First-principles data

compound; symmetry; theory; remark; result
HgIn2PbI2Cl2; Cm, monoclinic; r2SCAN; -; "density 5.690 g/cm³; mean distance to the nearest neighbour 3.088 Å; lattice constant a 13.69 Å; lattice constant b 4.529 Å; lattice constant c 9.956 Å; β of the conventional cell 114.5 °"
La4NiPdN4; Cmmm, orthorhombic; r2SCAN; -; "density 7.382 g/cm³; mean distance to the nearest neighbour 2.155 Å; lattice constant a 5.293 Å; lattice constant b 12.49 Å; lattice constant c 5.286 Å; mean distance from Ni to its 2 nearest neighbours 1.909 Å"
LuCl2Br; C2/m, monoclinic; r2SCAN+D3(BJ); -; "density 4.527 g/cm³; mean distance to the nearest neighbour 2.626 Å; lattice constant a 6.640 Å; lattice constant b 11.90 Å; lattice constant c 6.389 Å; β of the conventional cell 108.8 °"
ordered CaMgSi0.75Ge0.25; I4mm, tetragonal; HSE06; -; "density 2.446 g/cm³; mean distance to the nearest neighbour 2.876 Å; lattice constant a 6.203 Å; lattice constant c 14.63 Å; mean distance from Ge to its 9 nearest neighbours 3.007 Å; mean distance from Si to its 9 nearest neighbours 3.001 Å"
ScTi2NbC4; Imma; r2SCAN; -; "density 5.348 g/cm³; mean distance to the nearest neighbour 2.193 Å; lattice constant a 6.274 Å; lattice constant b 8.859 Å; lattice constant c 6.292 Å; mean distance from Ti to its 6 nearest neighbours 2.196 Å"
LuCu2O4; I4_1/a, tetragonal; r2SCAN; -; "density 8.222 g/cm³; mean distance to the nearest neighbour 1.940 Å; lattice constant a 5.576 Å; lattice constant c 9.510 Å; mean distance from Lu to its 8 nearest neighbours 2.335 Å"
ordered Mg0.5Zn0.5GaAlO4; Imm2, orthorhombic; PBEsol; -; "density 4.894 g/cm³; mean distance to the nearest neighbour 1.938 Å; lattice constant a 5.777 Å; lattice constant b 5.854 Å; lattice constant c 8.249 Å; mean distance from Zn to its 4 nearest neighbours 1.965 Å"
ordered SnTe0.75Se0.25; Pm-3m, cubic; r2SCAN; -; "density 6.259 g/cm³; mean distance to the nearest neighbour 3.143 Å; lattice constant a 6.287 Å; mean distance from Te to its 6 nearest neighbours 3.143 Å; mean distance from Se to its 6 nearest neighbours 3.143 Å"
Cs2La2SnPbF12; P3, trigonal; r2SCAN; -; "density 5.803 g/cm³; mean distance to the nearest neighbour 2.392 Å; lattice constant a 6.860 Å; lattice constant c 7.707 Å; mean distance from Pb to its 6 nearest neighbours 2.508 Å; mean distance from Sn to its 6 nearest neighbours 2.455 Å"
Nb2ZrVB3; Cm, monoclinic; r2SCAN; -; "density 6.265 g/cm³; mean distance to the nearest neighbour 2.205 Å; lattice constant a 10.68 Å; lattice constant b 3.268 Å; lattice constant c 5.538 Å; β of the conventional cell 98.80 °"
Cu2AgInTiSe4; P-42m, tetragonal; HSE06; -; "density 5.065 g/cm³; mean distance to the nearest neighbour 2.517 Å; lattice constant a 5.995 Å; lattice constant c 6.509 Å; mean distance from Ag to its 4 nearest neighbours 2.763 Å; mean distance from Cu to its 4 nearest neighbours 2.504 Å"
ordered Ta0.75Nb0.25B; Pm-3m, cubic; r2SCAN; -; "density 11.66 g/cm³; mean distance to the nearest neighbour 2.295 Å; lattice constant a 4.589 Å; mean distance from Ta to its 6 nearest neighbours 2.295 Å; mean distance from Nb to its 6 nearest neighbours 2.295 Å"
Sr2La2CoTe2O12; R-3, rhombohedral; HSE06; doubtful: two programs disagree under PBEsol; "density 6.385 g/cm³; lattice constant a 5.656 Å"
ordered Zn2S0.5Se0.5Po; I-42m, tetragonal; PBEsol; -; "density 6.430 g/cm³; mean distance to the nearest neighbour 2.465 Å; lattice constant a 5.890 Å; lattice constant c 11.77 Å; mean distance from Po to its 4 nearest neighbours 2.670 Å"
K2LiAgSe2; P-4m2, tetragonal; PBEsol; -; "density 3.941 g/cm³; mean distance to the nearest neighbour 2.902 Å; mean distance from Ag to its 4 nearest neighbours 2.700 Å; mean distance from Li to its 4 nearest neighbours 2.700 Å"
ordered Cd0.5Hg0.5Sn0.5Si0.5P2; Ama2, orthorhombic; r2SCAN; -; "density 5.181 g/cm³; mean distance to the nearest neighbour 2.346 Å; lattice constant a 8.221 Å; lattice constant b 8.191 Å; lattice constant c 11.11 Å; mean distance from Hg to its 4 nearest neighbours 2.519 Å"
Ga8Se3S5; Cm; r2SCAN+D3(BJ); -; "density 4.386 g/cm³; mean distance to the nearest neighbour 2.353 Å; lattice constant a 32.05 Å; lattice constant b 3.645 Å; lattice constant c 6.305 Å; β of the conventional cell 101.0 °"
Nb4Mo8Ir3Rh; Cm, monoclinic; r2SCAN; -; "density 11.90 g/cm³; mean distance to the nearest neighbour 2.576 Å; lattice constant a 10.06 Å; lattice constant b 10.03 Å; lattice constant c 7.085 Å; β of the conventional cell 134.8 °"
K2RuOsO2Cl8; P-1, triclinic; r2SCAN+D3(BJ); -; "density 3.684 g/cm³; mean distance to the nearest neighbour 2.306 Å; lattice constant a 6.331 Å; lattice constant b 7.425 Å; lattice constant c 8.050 Å; mean distance from Os to its 2 nearest neighbours 1.794 Å"
Ba2ZrTaO6; Fm-3m, cubic; r2SCAN; -; "density 7.474 g/cm³; mean distance to the nearest neighbour 2.216 Å; lattice constant a 8.297 Å; mean distance from Ta to its 6 nearest neighbours 2.024 Å; mean distance from Zr to its 6 nearest neighbours 2.125 Å"
ordered BiSeI0.5Cl0.5; Pmn2_1, orthorhombic; r2SCAN; -; "density 6.067 g/cm³; mean distance to the nearest neighbour 2.848 Å; lattice constant a 4.141 Å; lattice constant b 8.232 Å; lattice constant c 11.85 Å; mean distance from I to its 2 nearest neighbours 3.227 Å"
LiAg3Hg2Si2Se8; P1, triclinic; PBEsol; -; "density 5.951 g/cm³; mean distance to the nearest neighbour 2.402 Å; lattice constant a 6.834 Å; lattice constant b 7.190 Å; lattice constant c 8.062 Å; mean distance from Li to its 4 nearest neighbours 2.527 Å"
Sc3Al5Ir4Co2Ni2; Pm; r2SCAN; -; "density 9.444 g/cm³; mean distance to the nearest neighbour 2.580 Å; lattice constant a 7.438 Å; lattice constant b 4.293 Å; lattice constant c 7.447 Å; β of the conventional cell 109.6 °"
TiAlCu6; Pmm2, orthorhombic; r2SCAN; -; "density 7.667 g/cm³; mean distance to the nearest neighbour 2.524 Å; mean distance from Ti to its 12 nearest neighbours 2.611 Å; mean distance from Al to its 12 nearest neighbours 2.593 Å"
B8P2As2BiSb3; Pm, monoclinic; HSE06; -; "density 5.864 g/cm³; mean distance to the nearest neighbour 2.074 Å; lattice constant a 6.093 Å; lattice constant b 3.517 Å; lattice constant c 11.71 Å; β of the conventional cell 99.99 °"
Nb6Si3S3TeSe2; P31m; r2SCAN+D3(BJ); -; "density 5.669 g/cm³; mean distance to the nearest neighbour 2.533 Å; lattice constant a 6.160 Å; lattice constant c 9.122 Å; mean distance from Te to its 3 nearest neighbours 2.834 Å; mean distance from Se to its 3 nearest neighbours 2.638 Å"
Ta2VMo3; R-3m, rhombohedral; r2SCAN; -; "density 11.80 g/cm³; mean distance to the nearest neighbour 2.736 Å; lattice constant a 5.198 Å; lattice constant c 12.64 Å; mean distance from V to its 6 nearest neighbours 2.587 Å; mean distance from Mo to its 6 nearest neighbours 2.595 Å"
NiMo3Al2B4; Cm; r2SCAN; -; "density 6.835 g/cm³; mean distance to the nearest neighbour 2.086 Å; lattice constant a 6.000 Å; lattice constant b 6.302 Å; lattice constant c 5.899 Å; β of the conventional cell 104.8 °"
ordered Mg0.4Zn0.1Cd0.5Se0.8Te0.2; Cm, monoclinic; PBEsol; -; "density 4.761 g/cm³; mean distance to the nearest neighbour 2.589 Å; lattice constant a 35.25 Å; lattice constant b 4.297 Å; lattice constant c 7.440 Å; β of the conventional cell 94.04 °"
La2PtSi; P2_1/m, monoclinic; PBEsol; -; "density 8.393 g/cm³; mean distance to the nearest neighbour 2.757 Å; lattice constant a 5.703 Å; lattice constant b 4.315 Å; lattice constant c 8.275 Å; β of the conventional cell 103.2 °"
Hf3VN; Cmcm, orthorhombic; r2SCAN; -; "density 12.11 g/cm³; mean distance to the nearest neighbour 2.355 Å; lattice constant a 3.154 Å; lattice constant b 11.93 Å; lattice constant c 8.746 Å; mean distance from V to its 8 nearest neighbours 2.861 Å"
Sn2PN3; P2_1, monoclinic; r2SCAN; -; "density 6.379 g/cm³; mean distance to the nearest neighbour 1.787 Å; lattice constant a 5.372 Å; lattice constant b 5.423 Å; lattice constant c 5.548 Å; β of the conventional cell 91.24 °"